Computed values

With GFN1-xTB (tight binding), we obtain for GeN$_4$Si$_2$ (Pm, #6) (-3% axial strain along [001] at fixed cross-section) (remark: doubtful) an effective mass of electrons of 1.34 mₑ.
With PBEsol, we obtain for AuC$_2$N$_2$Na (R$\bar{3}$, #148) an effective mass of electrons of 0.20 mₑ.